Simulation summary

Calculations on the (210) face of orthorhombic Au<sub>2</sub>Al (Pnma) (terminated by Au<sub>4</sub>Al<sub>2</sub> over Au<sub>2</sub>Al) with r2SCAN meta-GGA yield an outward shift δz of outer Al atoms with respect to mid-slab of -0.01 Å.